Simulation summary

DD-PBE0 on HSE06 geometries run on zinc blende BN, B self-interstitial, charge +2, spin 1/2, about C3v symmetry (remark: this charge is never the stable one) finished: combined contribution of all boron atoms to the net spin magnetisation = 0.74 electrons, combined contribution of all nitrogen atoms to the net spin magnetisation = 0.26 electrons
PBEsol on HSE06 geometries run on diamond cubic Si, complex formed by Pt at a substitutional site and B at a substitutional site, charge 0, spin 1/2, about C3v symmetry finished: combined contribution of all boron atoms to the net spin magnetisation = 0.18 electrons, combined contribution of all platinum atoms to the net spin magnetisation = 0.11 electrons, combined contribution of all silicon atoms to the net spin magnetisation = 0.70 electrons
PBEsol on HSE06 geometries run on alpha-GaN, complex formed by a Ga vacancy and a B-for-Ga substitution, charge -1, spin 1, about C1 symmetry finished: combined contribution of all boron atoms to the net spin magnetisation = -0.01 electrons, combined contribution of all gallium atoms to the net spin magnetisation = 0.02 electrons, combined contribution of all nitrogen atoms to the net spin magnetisation = 1.99 electrons
PBEsol on HSE06 geometries run on 4H-SiC, complex formed by a B-for-C substitution and a B-for-C substitution, 4H polytype, charge +1, spin 1/2, on the quasi-cubic site of C and the quasi-cubic site of C, about C1 symmetry (remark: probably depends on the cell's size) finished: combined contribution of all boron atoms to the net spin magnetisation = 0.17 electrons, combined contribution of all carbon atoms to the net spin magnetisation = 0.69 electrons, combined contribution of all silicon atoms to the net spin magnetisation = 0.14 electrons